Simulation summary

## amorphous HfO2 with 6.7 OH per nm², reaction O-H* + LaCp3 → O-La(C5H5)2* + CpH (LaCp3 = tris(cyclopentadienyl)lanthanum) at a full inhibitor layer of aniline (bound by aniline + OH* → C6H6N* + H2O; 4.2 per nm²), 1.19 nm² cell, gas at 10 Pa
transition-state theory on r2SCAN+rVV10 results
remark: not checked against measurements; a surface atom is drawn up, over an unknown barrier; an unconfirmed saddle; one patch of a glass that a learned potential made; with estimated vibrations
log10 of the net rate per site in s⁻¹, ignoring competing reactions (150 °C): -25.4
log10 of the net rate per site in s⁻¹, ignoring competing reactions (250 °C): -20.9
log10 of the net rate per site in s⁻¹, ignoring competing reactions (350 °C): -17.9

## bare Ru(0001), reaction RuO4 → RuO3* + O* at a full inhibitor layer of butyltrihydroxysilane (bound by Si(nBu)(OH)3 → SiC4H11O3* + ½ H2; 5.1 per nm²), less one molecule per cell,, 1.57 nm² cell, gas at 10 Pa
transition-state theory on rev-vdW-DF2//r2SCAN+rVV10 results
remark: not checked against measurements; from a constrained structure, not a true saddle; the adsorbed precursor is ionized, so this holds only at about one per cell; the reference layer relaxed to a lower form; the top may be a constrained point on the way into the layer; with estimated vibrations
log10 of the net rate per site in s⁻¹, ignoring competing reactions (150 °C): 0.2
log10 of the net rate per site in s⁻¹, ignoring competing reactions (250 °C): 0.4
log10 of the net rate per site in s⁻¹, ignoring competing reactions (350 °C): 0.4

## bare TiN(100), reaction Mo(CO)6 → Mo(CO)5* + CO* at a full inhibitor layer of 1-hexyne (bound by BuCCH → C6H9* + ½ H2; 5.6 per nm²), 1.78 nm² cell, gas at 10 Pa
transition-state theory on optB88-vdW//r2SCAN+rVV10 results
remark: not checked against measurements; from a constrained structure, not a true saddle; its electronic state is in doubt; the final products' energy is unknown; the inhibitors move aside, over an unknown barrier; with estimated vibrations
log10 of the net rate per site in s⁻¹, ignoring competing reactions (150 °C): -47.5
log10 of the net rate per site in s⁻¹, ignoring competing reactions (250 °C): -38.8
log10 of the net rate per site in s⁻¹, ignoring competing reactions (350 °C): -32.9